DFT results

[HSE06 on r2SCAN geometries] In-Zn-O in the amorphous phase (In:Zn at. ratio 1:1), O vacancy (charge +1; the missing O was bonded to 3 In; nearest metals In at 1.9 Å, In at 2.1 Å, In at 2.7 Å, Zn at 3.0 Å and Zn at 3.3 Å) (remark: not checked against measurements; a learned potential made the glass; this form is never the stable one in HSE06): overall ESR hyperfine broadening from In, Ga and H nuclei (standard deviation σ) = 262.8 mT, overall ESR hyperfine broadening from In, Ga and H nuclei (standard deviation σ, single dominant nucleus excluded) = 140.6 mT, spin participation ratio (as a fraction of a cell of about 160 atoms) = 0.054
[scalar-relativistic Hartree-Fock] Tc + Ir system (two neutral atoms in free space), state: lowest found, energy reference: free atoms (remark: not checked against measurements): interatomic potential energy U(r) at r = 0.8 Å = 678.2 eV, interatomic potential energy U(r) at r = 0.9 Å = 401.2 eV, interatomic potential energy U(r) at r = 1 Å = 240.9 eV
[r2SCAN] In-Ga-O in the amorphous phase (In:Ga at. ratio 2:1), O atom (bonded to 3 In and 1 Ga; 2.84 Å from the defect) at an O vacancy holding one H (charge +1; as H on metal; the missing O was bonded to 2 In and 1 Ga; nearest metals In at 2.0 Å, In at 2.1 Å, Ga at 2.8 Å, In at 3.1 Å and Ga at 3.2 Å) (remark: not checked against measurements; a learned potential made the glass; includes a lasting rearrangement of the glass; without the cell's charged background, about 0.2 eV higher per unit of positive charge; with the core hole its sign may differ): ΔE_B(O 1s, initial state) with respect to the pristine-film O average = 0.12 eV, O 1s BE shift (initial state only, same atom, defective minus pristine) = -0.01 eV
[r2SCAN] H interstitial in an amorphous In-Ga mixed oxide (In:Ga = 1:2 by moles of metal), total charge -1, hydroxyl O with neighbours Ga (1.83 Å) and In (2.19 Å), 1.96 Å between H and the next O (remark: a learned potential made the glass; this method's wavenumbers just missed their lab check): harmonic O–H bond-stretching wavenumber = 3523 cm⁻¹, O-H bond length = 0.974 Å, Q_B(H) = 0.62 e
[r2SCAN+rVV10 on r2SCAN geometries] interstitially incorporated Ru in amorphous Si3N4, defect charge +1, E_F at mid-gap, mean over cells (lowest-energy site in each) (remark: not checked against measurements; a learned potential made the glass; the guest binds to a flaw of the glass in some cells): E_sol (ref. bulk Ru) = 2.65 eV, formation energy with μ_Ru set to the energy of an isolated Ru atom = -4.02 eV
[r2SCAN on HSE06 geometries] 4H-silicon carbide, (Vac_Si + P_Si) complex, 4H polytype, charge -2, spin 1/2, on the hexagonal site of Si and the quasi-cubic site of Si, about C1 symmetry, nucleus: Si with 4 C at 1.83 to 1.91 Å, 1.83 Å from the atom with the most spin, the higher in isotropic coupling's size of 2 such (remark: the isotropic part lacks core polarization): ²⁹Si a_iso = 29.1 MHz, anisotropic part b of the silicon-29 hyperfine interaction (where A∥ = a + 2b) = 1.11 MHz
[RPBE//r2SCAN+rVV10] chlorinated (-111) facet of m-HfO2 carrying 9.2 Cl per square nanometre, reaction Hf(Me2amd)3* + Cl* → Hf vacancy + HfCl(Me2amd)3(g) (Me2amd = N,N'-dimethylacetamidinate) at a top Hf atom (originally bonded to 4 O and 3 Cl), in-plane supercell area: 1.31 nm2 (remark: not checked against measurements; includes the strain of a crowded layer; may include a rearrangement of the surface): E_des of the etch product = -0.57 eV
[r2SCAN ΔSCF on r2SCAN+rVV10 geometries] H-terminated Si(100)-(2×1) (one H per dimer atom), C atom (in C9H17HfN2; bonded to 3 H and N; one of 4 alike) of the adsorbed product of the step Si-H* + HfCp(NMe2)3 → Si-Hf(C5H5)(NMe2)2* + HNMe2, at a coverage of 0.85/nm² (remark: not checked against measurements; the product may have lower forms): C 1s core-level shift (CLS) from the C site with 3 H and one N as bonded neighbors in gas-phase Hf(C5H5)(NMe2)3 = -0.04 eV, initial-state C 1s CLS (ref.: C bonded to 3 H and N in gas-phase HfCp(NMe2)3) = 0.98 eV, C 1s XPS shift, final-state part (ref. C bonded to 3 H and 1 N in HfCp(NMe2)3 gas) = -1.02 eV
[LDA] polar o-HfO2 with 6.25% of the cations replaced by Mn and 3.12% of the O sites left vacant as compensation, no applied stress, one quasirandom Hf30Mn2O62 supercell, single-domain homogeneous reversal by way of the T phase (P4_2/nmc) (remark: the same calculation in r2SCAN+rVV10 missed its lab check; real films switch at far lower fields): ideal coercive field from the steepest point of the switching energy profile, forward = 13.3 MV/cm, E_c,int from the path's maximum slope, backward direction = 9.6 MV/cm
[PBE0-D3(BJ)/SMD//B3LYP-D4] aqueous reaction in which the HO2⁻ anion oxidizes the silicon–germanium bond of the SiGe model cluster SiH3-GeH3, 3 additional explicit water molecules, 1 M etchant, stepwise oxidation (remark: this method missed its lab check; the change with temperature is unreliable; ωB97M-V's barriers for Ge and SiGe are far above those from measured etch rates): base-10 logarithm of the per-bond Eyring rate in s⁻¹ at 80 °C and an etchant concentration of 1 mol L⁻¹ = 5.4
[B3LYP-D4/C-PCM] third transition state in the aqueous cleavage of the B-O bond of B(OH)2-OSi(OH)3 (a cluster model of borosilicate glass) by water (helped by H3PO4), 3 further explicit waters, etchant at 1 mol/L, associative path; at this point: B-O breaks: length of the B–O bond to the leaving group = 1.824 Å, magnitude of the imaginary frequency ν‡ = 139 cm⁻¹
[r2SCAN+rVV10//rev-vdW-DF2] reaction Ru(EtCp)* → Ru(cyclo[C(CHCH3)CHCHCHCH])* + H* on Al-terminated RuAl(100) (remark: the same calculation in rev-vdW-DF2 missed its lab check): reaction barrier measured from the adsorbed reactant = 1.41 eV
[r2SCAN] monoclinic zirconia (#14), Y_Zr defect, charge -1, atom: Zr with 7 O at 2.00 to 2.28 Å, 4.0 Å from the defect: Zr Bader charge q (ground state) = 2.65 e, defect-induced change in the Bader charge on zirconium = -0.01 e
[r2SCAN ΔSCF on r2SCAN+rVV10 geometries] bare Al(111), Mo atom (bonded to 2 O and 2 Cl, and to 2 Al of the surface) of intact adsorbed MoO2Cl2, coverage 0.91 per nm² (remark: not checked against measurements; partly dissociated, with a bond stretched by over 18%; at best metastable, as a reacted form is lower; less sure for a transition metal in a compound): Mo 3d5/2 core-level shift (CLS) referenced to Mo with 2 O and 2 Cl neighbors in the free MoO2Cl2 molecule, with the adsorbate-free substrate's work function added = -6.98 eV, Mo 3d5/2 core-level shift in the initial-state approximation, referenced to Mo with 2 O and 2 Cl bonded neighbors in gaseous MoO2Cl2, with the pre-adsorption work function added = -2.86 eV, final-state (screening) part of the Mo 3d5/2 shift (relative to Mo bonded to 2 O and 2 Cl in gaseous MoO2Cl2, after adding the adsorbate-free surface's work function) = -4.12 eV
[HISS] V_O near the a-Al2O3/a-SiO2 interface, site in the amorphous Al2O3 film, 4.4 Å off interface 1, CN = 3 (Al) (remark: one site in one model; a metastable level in HSE06; includes a wider rearrangement of the stack; not converged with the cell's size; a lower structure may be missing; the same calculation in HSE06 missed its lab check): E_t − E_v (+2/+1), a-Al2O3 = 4.52 eV
[transition-state theory on r2SCAN+rVV10 (no better than guessing on published processes)] bare TiN(100) vs. a-SiO2, σ(OH) = 4.1 nm⁻², initial uptake of WF6 after the inhibitor acetylacetone (enol) (100 Pa; a layer with a one-molecule gap in each cell wherever it stays), 10 Pa precursor partial pressure (remark: this method missed its lab check on sticking probabilities; first steps on ideal surfaces, not a film's selectivity; one patch of a glass that a learned potential made; the slab has a lower form; this approach missed its lab check on selectivity; uptake on TiN(100) is rough): decimal log of the ratio of uptake rates on TiN(100) and on SiO2 at 250 °C = 4.8, decimal log of the ratio of uptake rates on TiN(100) and on SiO2 at 400 °C = 4.9, decimal log of the ratio of uptake rates on TiN(100) and on SiO2 at 550 °C = 4.8
[transition-state theory on r2SCAN+rVV10] OH-terminated amorphous Ta2O5 (4.7 OH nm⁻²), reaction Ru(tmm)(CO)3 → Ru(tmm)(CO)2* + CO (Ru(tmm)(CO)3 = tricarbonyl(trimethylenemethane)ruthenium) at a full inhibitor layer of bis(dimethylamino)dimethylsilane (bound by SiMe2(NMe2)2 + H* → SiC4H12N* + C2H7N; 3.1 per nm²), less one molecule per cell,, A = 1.27 nm², P = 10 Pa (remark: not checked against measurements; one patch of a glass that a learned potential made; other bonds change too; the slab has a lower form; with estimated vibrations): log10 of the pre-exponential factor for the reaction from the adsorbed state in s⁻¹ at 250 °C = 12.8, log10 of the forward rate constant from the adsorbed state (s⁻¹) at 250 °C = -4.7
[r2SCAN+rVV10] hydrogenated amorphous SiC with 42 atomic percent hydrogen (simulated as Si40C44H60), reaction Si-Si + NH3 → Si-NH2 + H-Si of one molecule with one Si-Si bond, at one 2.47 Å bond picked for a low transition state, with the attacked Si bonded to 3 C and 1 Si, and the leaving Si to 3 C and 1 Si at angles of 101°, 110° and 119° to the bond, at the transition state (remark: the glass is a bond-switching model): imaginary normal-mode frequency with the remainder of the glass matrix immobilized = 212 cm⁻¹, d(Si_attacked–Si_leaving) = 3.28 Å, distance of the molecule's nitrogen atom from the attacked silicon atom = 1.85 Å, internuclear distance r from the transferred H to the N of the attacking molecule = 1.08 Å, r(leaving Si···transferred H) = 2.07 Å
[RPBE//rev-vdW-DF2] H-transfer step from adsorbed AlHCl to the Mo(110) surface, AlHCl* → AlCl* + H*: reaction barrier measured from the adsorbed reactant = 0.18 eV
[r2SCAN+rVV10] clean GaN(000-1)-2×2 with Ga adatoms, reaction GaCl3(g) → GaCl2* + Cl* (dissociative adsorption; GaCl2 goes to the N rest atom and Cl to the Ga adatom) at an adatom and the nearest rest atom (bare Ga and bare N), 1.05 nm² cell: ZPE contribution to the surface reaction barrier E_a, referenced to the adsorbed reactant = -0.01 eV, zero-point energy correction to the transition-state energy relative to the separated reactants = 0.02 eV, zero-point correction to E_ads before reaction = 0.03 eV, zero-point energy correction to the reaction energy from the separated reactants to the product = 0.03 eV
[RPBE ΔSCF on r2SCAN+rVV10 geometries] pristine rhodium (111) substrate, C atom (in C2CoNO3; bonded to O and Co, and to Rh of the surface; one of 2 alike) of reacted Co(CO)3(NO) (split into C2CoNO3 (on Rh) and CO (on Rh)), at a coverage of 1.01/nm² (remark: its lab check passed, but had no case like this; other products may be lower): C 1s BE (vs. E_F, one-point calibration to experiment) = 285.47 eV
[ωB97M-V/SMD//B3LYP-D4 with no outer waters] aqueous conversion of [BiF2(OH)(H2O)2] (distorted square pyramidal, singlet) to [BiF2(OH)] (trigonal pyramidal, singlet), mass-balanced with liquid-phase water (remark: not checked against measurements): Gibbs energy change under standard-state conditions at 25 °C = -7.8 kJ mol⁻¹
[r2SCAN+rVV10//rev-vdW-DF2] the reaction AlH(N(CH3)2)2* → Al(N(CH3)2)2* + H* on Al/Sc-terminated Al3Sc(111) (remark: this method puts whole depositions too far uphill): energy of reaction with all species adsorbed separately = -0.19 eV
[r2SCAN+rVV10//rev-vdW-DF2] elementary step CH3* + * → CH2* + H* on CoSi2(111) with Si termination (remark: the same calculation in rev-vdW-DF2 missed its lab check): reaction barrier measured from the adsorbed reactant = 0.67 eV